With r²SCAN+rVV10, we obtain for K3GdI6 in C2 an unsigned on-site spin magnetic moment (Gd, w/ SOC) of 6.98 μ_B and a net μ_spin (SOC) of 6.98 μB per formula unit.

With r²SCAN, we obtain for Ti3Co5B2 in P4/mbm, tetragonal a ΔE_f of -0.48 eV/atom.

With r²SCAN+rVV10, we obtain for FrHPo in Amm2, orthorhombic a H 1s orbital occupancy per atom of 1.0, an occupied H 1s band center relative to the Fermi level of -7.61 eV, a Po 6p orbital occupancy per atom of 4.7 and an occupied Po 6p band center relative to the Fermi level of -1.26 eV.

With r²SCAN, we obtain for SrMgCu2 in R-3m, rhombohedral a compression modulus of 43 GPa.

Calculations on LiAu3Sn4 in P63mc, hexagonal with r²SCAN yield a lightness (L*) of 88, an a* of -2, a CIE b* of 1 and a C* value in CIELAB color space of 3.

With r²SCAN+rVV10, we obtain for Bi2O2IBr in P4mm an electron effective mass in the ab plane of 0.25 m_e and an electron m* (∥ c) of 2.0 m_e.

With r²SCAN, we obtain for CaWON2 in Pmc21, orthorhombic a m_e* (DOS) of 3.5 m_e, a conduction band effective density of states N_c at 300 K of 1.7e+20 cm⁻³, an energy difference between the first and second conduction bands of 0.52 eV, a hole effective mass m_h* of 1.1 m_e, a hole DOS effective mass of 2.5 m_e and a valence band effective density of states N_v at 300 K of 9.8e+19 cm⁻³.

With r²SCAN, we obtain for LaCo2Cu in R3m a largest on-site spin moment (sphere-integrated) of 1.85 μ_B.

With r²SCAN, we obtain for HoCu2Si2 in I4/mmm, tetragonal a mean Bader basin volume V_Bader of Ho of 15.5 Å³, a mean Bader basin volume V_Bader of Cu of 13.7 Å³ and a mean Bader basin volume V_Bader of Si of 16.9 Å³.

With r²SCAN, we obtain for Sr3Ga4Al2 in P-6m2, hexagonal a shear elastic modulus of 34.0 GPa, an elastic modulus (E) of 81.8 GPa, a Poisson's ratio of 0.20, a volumetric mass density of 4.15 g/cm3, a B of 44.3 GPa and a universal anisotropy factor A_U of 0.26.

Calculations on TlAgHgF6 in P42nm, tetragonal with HSE06 yield a computed band gap of 1.19 eV.

Calculations on ScFe4B2 in Cmmm, orthorhombic with r²SCAN yield a lightness (L*) of 79, an a* of 0.00, a CIE b* of 2 and a C* value in CIELAB color space of 2.

Calculations on Cd3MnCl8 in R-3m with r²SCAN+U+rVV10 yield a m_e* (DOS) of 0.40 m_e, a conduction band effective density of states N_c at 300 K of 6.5e+18 cm⁻³, a separation between the lowest conduction band and the next one of the same spin of 0.57 eV, a hole effective mass m_h* of 2.6 m_e, a hole DOS effective mass of 3.4 m_e and a valence band effective density of states N_v at 300 K of 1.6e+20 cm⁻³.

Calculations on KCuZrF7 in Cmcm, orthorhombic with r²SCAN yield a shear elastic modulus of 23.6 GPa, an elastic modulus (E) of 62.4 GPa, a Poisson's ratio of 0.32, a volumetric mass density of 4.06 g/cm3, a B of 54.9 GPa and a universal anisotropy factor A_U of 2.3.

With r²SCAN, we obtain for Mg4Sb2O9 in P-1, triclinic a single-crystal elastic constant C44 of 97.1 GPa, a single-crystal elastic constant C55 of 96.0 GPa, a single-crystal elastic constant C66 of 67.1 GPa, a single-crystal elastic constant C14 of -9.8 GPa, a single-crystal elastic constant C15 of 1.9 GPa and a single-crystal elastic constant C16 of 7.6 GPa.

With r²SCAN, we obtain for KHfF5 in Immm an electron band mass of 2.90 m_e.

Calculations on CaCo(AsO4)(OH) in P212121 with r²SCAN+U yield a ΔE_f of -1.96 eV/atom.

With r²SCAN+rVV10, we obtain for Rb2GeCl6 in Fm-3m, cubic a shortest Ge–Cl bond length of 2.31 Å and a shortest Rb–Cl bond length of 3.48 Å.

With r²SCAN+U, we obtain for CdNiF4 in Cmmm, orthorhombic an atomic volume of 13.1 Å³ per atom.

With r²SCAN, we obtain for BaRhSbO6 in P312, trigonal a Néel transition temperature of 35 K, a T_ord (mean field) of 44 K, a Weiss constant θ of 15 K, a magnon band width of 16 meV and a spin-wave velocity along the fastest direction of 3.7 km s⁻¹.

Calculations on CaCo(PO4)2 in C2/m, monoclinic with r²SCAN+U yield a shortest P–O bond length of 1.53 Å, a shortest Co–O bond length of 1.84 Å and a shortest Ca–O bond length of 2.35 Å.

With r²SCAN, we obtain for W2Ni6Ru in C2/m a V_zz(W) of -3.16 ×10²¹ V/m², a W quadrupolar asymmetry parameter η_Q of 0.52, a V_zz(Ru) of -6.21 ×10²¹ V/m², a Ru quadrupolar asymmetry parameter η_Q of 0.07, a magnitude of e²qQ/h at the Ru site of 69.0 MHz and a maximum ruthenium nuclear quadrupole resonance (NQR) frequency of 20.7 MHz.

Calculations on ZrNi2Si2 in I4/mmm, tetragonal with r²SCAN yield an interband contribution to ε_2 at 0.5 eV of 35, an interband contribution to ε_2 at 0.75 eV of 23, an interband contribution to ε_2 at 1 eV of 17, an interband contribution to ε_2 at 1.25 eV of 14, an interband contribution to ε_2 at 1.5 eV of 11 and an interband contribution to ε_2 at 2 eV of 15.

Calculations on Rb3HPo in Pm-3m, cubic with r²SCAN+rVV10 yield an average QTAIM charge of Rb of 0.75 e, an average QTAIM charge of H of -0.76 e and an average QTAIM charge of Po of -1.49 e.